| Compound | Case | Functional | Remark | log10 of the forward rate constant in s⁻¹ at 200 °C | log10 of the forward rate constant in s⁻¹ at 300 °C | log10 of the forward rate constant in s⁻¹ at 400 °C |
|---|---|---|---|---|---|---|
| reaction Ir(MeCp)(cod)* → Ir(cyclo[CCH2CH2CHCHCH2CH2CH])(MeCp)* + H* on Ir(111) precovered with 3.7 N per nm² | 1.61 nm² cell, cod: 1,5-cyclooctadiene | harmonic transition-state theory on RPBE//rev-vdW-DF2 | the reactant is unbound in this method, so this means little | 1.9 | 3.8 | 5.2 |